Calculated properties

crystal  theory  result
fluorite CaF2(111) on top of monoclinic LuNbO4(22-1), lattice match 2  r2SCAN+rVV10 with HSE06 band edges  valence band offset (CaF2 relative to LuNbO4) -2.74 eV; conduction band offset (CaF2 relative to LuNbO4) 1.55 eV
Pm-3m KMgF3(100) on P213 ZrOS(110), fit 3  r2SCAN+rVV10 with HSE06 band edges  valence band offset (KMgF3 relative to ZrOS) -3.53 eV; conduction band offset (KMgF3 relative to ZrOS) 2.78 eV
rhombohedral CdCl2(0001) on top of cubic Tl2PtCl6(111)  r2SCAN+rVV10 with HSE06 band edges  valence band offset (CdCl2 relative to Tl2PtCl6) -1.46 eV; conduction band offset (CdCl2 relative to Tl2PtCl6) 0.845 eV
rock-salt MgO(100) on top of rhombohedral GeTe(11-20)  r2SCAN+rVV10 with HSE06 band edges  valence band offset (MgO relative to GeTe) -1.57 eV; conduction band offset (MgO relative to GeTe) 4.41 eV